First-principles data

Crystal & Symmetry & Theory & Result & experiment \\
\hline
NiRhP & P$\bar{6}$2m, #189 & r²SCAN & volume 11.8 Å³ per atom & - \\
rhombohedral Bi$_{2}$Se$_{3}$ & R$\bar{3}$m, #166 & rev-vdW-DF2 & computed least direct gap 0.18 eV & band gap = 0.27 eV (tetradymite, 298 K) \\